reaction Mo(C6H6)* → Mo(cyclo[CCHCHCHCHCH])* + H* on Si-terminated tetragonal MoSi2(112) by optB88-vdW//rev-vdW-DF2 (remark: this method puts whole depositions too far uphill) => surface reaction energy ΔE, each adsorbate in its own cell -0.17 eV
amorphous oxide with a metal composition of In:Ga:Zn = 5:1:3, O atom (neighbours Ga at 1.86 Å (which has 4 O), In at 2.09 Å (4 O), In at 2.37 Å (6 O), In at 2.43 Å (6 O); 3.34 Å from the defect) at an O vacancy (charge +1; the missing O was bonded to 4 In; nearest metals In at 2.0 Å, In at 2.4 Å, In at 2.6 Å, In at 2.6 Å and Zn at 3.3 Å) by DFT-r2SCAN (remark: a learned potential made the glass; it may ionize in a larger cell) => local s spin magnetization inside the PAW sphere 0.006 electrons, α minus β p-electron population in the atom's PAW sphere 0.057 electrons
CHNC adsorbed on Ru(0001) by rev-vdW-DF2 => net QTAIM charge on the adsorbate -0.84 e, work-function difference between the surface with and without the adsorbate, one adsorbate per 1.02 nm² 0.01 eV, ω_max of the adsorbate (harmonic) 2947 1/cm
SiH2(NHtBu)2 adsorbed on fluorinated β-Ga2O3(010), with 2.9 terminal F and 8.7 bridging F per nm², adsorbed as the whole molecule, 0.49 per square nanometre by ωB97M-V//r²SCAN+rVV10 (remark: not checked against measurements; the surface is metastable, as it has a lower form; at best metastable, as a reacted form is lower in r2SCAN+rVV10; a bond of the surface opens) => binding energy to the surface (negative if bound) -2.40 eV
bare Si(100), with buckled dimers (p(2×2)), surface Si atom (bonded to 3 Si, and to Sn of the adsorbate; 0.3 Å below the adsorbate-free surface's top heavy atom) beside reacted SnCl4 (split into Cl2Sn (on Si) and 2 × Cl (on Si)), coverage 0.85 per nm² by r²SCAN on r²SCAN+rVV10 geometries (remark: other products may be lower) => atoms-in-molecules (AIM) charge on Si in the ground state -0.14 e, Bader charge on Si in the core-hole state, including the charge of the hole -1.28 e
amorphous Al2O3 film on amorphous InGaZn4O7, O atom (bonded to 2 Al at 1.79 to 1.89 Å and 1 Zn at 1.90 Å; 2.9 Å from the defect's centre; 0.1 Å into the amorphous InGaZn4O7 from the interface) at C on O's site with added H (charge +3; 1.8 Å into the amorphous InGaZn4O7 from the interface) in a stack by HSE06 ΔSCF (remark: atoms' shifts narrowly missed their lab check; one small model of the interface; includes a wider rearrangement of the stack; a lower structure may be missing) => O 1s CLS vs. mean BE inside defect-free a-InGaZn4O7 0.56 eV
bare copper(110), reaction aniline → C6H6N* + H* (by C-H scission), lateral cell area: 1.08 nm² by r²SCAN+rVV10 (remark: not checked against measurements) => reaction energy before product desorption, relative to the separated reactants -1.15 eV
rhombohedral Sb2Te3 (R-3m), interstitial P, with the pure elements as reservoirs by rev-vdW-DF2 with HSE06 band edges (remark: an unsure finite-size correction; a lower state may be missing; not checked against measurements) => defect formation energy E^f for a mid-gap Fermi level 1.66 eV, preferred defect charge q with the electron chemical potential at mid-gap -1 e